crystal, system, method, remark, length of the new Mo-H bond in the product [Å]
"TiN(111), with a full layer of O in the places of the next N, and H on one O in three, carrying the product of O-H* + MoO2Cl2 → O-MoO2Cl* + HCl", "reaction MoO2Cl* + H2 → MoHO2* + HCl, 0.93 nm² cell", r2SCAN+rVV10, -, 1.71
NH2/NH3-terminated AlN(0001) (75%/25% of top-layer Al sites) after N-H* + MoF6 → N-MoF5* + HF, "reaction MoF5* + H2 → MoHF4* + HF, 1.00 nm² surface unit cell", r2SCAN+rVV10, the polar slab has an unscreened field; the precursor's own reaction is doubtful; the reference surface relaxed to a lower form, 1.67
"amorphous Ta2O5 with 4.7 OH per nm², carrying the product of O-H* + MoO2Cl2 → O-MoO2Cl* + HCl", "reaction MoO2Cl* + H2 → MoHO2* + HCl, 1.27 nm² cell", r2SCAN+rVV10, one patch of a glass that a learned potential made; the precursor's own reaction is doubtful; the reference surface relaxed to a lower form; the slab has a lower form, 1.72
"amorphous SiO2 with 4.1 OH per nm², carrying the product of O-H* + Mo(NtBu)2(NMe2)2 → O-Mo(NtBu)2(NMe2)* + HNMe2", "reaction Mo(NtBu)2(NMe2)* + H2 → MoH(NtBu)2* + HNMe2, 1.45 nm² cell", r2SCAN+rVV10, one patch of a glass that a learned potential made; the slab has a lower form, 1.71
"amorphous Al2O3 with 7.2 OH per nm², carrying the product of MoF6 → MoF5* + F* (with one of the surface's O pulled off it and onto the Mo in the product's settled form, so that the unit has no bond to the surface)", "reaction MoOF5* + H2 → MoHOF4* + HF, 1.11 nm² surface unit cell", r2SCAN+rVV10, one patch of a glass that a learned potential made; the precursor's own reaction is doubtful; the slab has a lower form, 1.66
"amorphous TiO2 with 4.1 OH per nm², carrying the product of O-H* + MoO2Cl2 → O-MoO2Cl* + HCl", "reaction MoO2Cl* + H2 → MoHO2* + HCl, 1.46 nm² cell", r2SCAN+rVV10, one patch of a glass that a learned potential made; the precursor's own reaction is doubtful, 1.72